DFT results

## Y-Sc-Ni-Al compound YScNi2Al4 (Amm2, orthorhombic)
DFT-r2SCAN results
near-Fermi-level density of states (DOS, window half-width ≈ 0.2 eV): 0.424 states/eV per atom

## ZrNiZnAl (P-3m1)
r2SCAN+rVV10 results
near-Fermi-level density of states (DOS, window half-width ≈ 0.2 eV): 0.446 states/eV per atom

## Ni-Ag-Sn compound NiAg4Sn (C2/m, monoclinic)
r2SCAN+rVV10 results
near-Fermi-level density of states (DOS, window half-width ≈ 0.2 eV): 0.366 states/eV per atom

## CdHgSTe (R3m, rhombohedral), on the lattice of HgZnSTe
DFT-PBEsol results
near-Fermi-level density of states (DOS, window half-width ≈ 0.2 eV): 0.054 states/eV per atom

## Pd-Li-Sn compound Pd2LiSn (Fm-3m, cubic)
v2-sregTM results
near-Fermi-level density of states (DOS, window half-width ≈ 0.2 eV): 0.399 states/eV per atom
average Fermi velocity: 8.703 10⁵ m/s

## Ti-Mo compound Ti4Mo (C2/m, monoclinic)
DFT-PBEsol results
near-Fermi-level density of states (DOS, window half-width ≈ 0.2 eV): 1.381 states/eV per atom
G_VRH: 47.87 GPa
VRH-averaged elastic modulus E: 128.1 GPa
free-carrier plasma energy averaged over all directions: 3.873 eV
product of resistivity and electron mean free path, averaged over directions: 8.523 10⁻¹⁶ Ω m²
isotropic Poisson ratio (VRH): 0.338

## Al2Ga2N3As (P3m1, trigonal), at 5 GPa
r2SCAN-L results
near-Fermi-level density of states (DOS, window half-width ≈ 0.2 eV): 0.129 states/eV per atom

## Co2Al5 (C2/m)
DFT-r2SCAN results
near-Fermi-level density of states (DOS, window half-width ≈ 0.2 eV): 0.343 states/eV per atom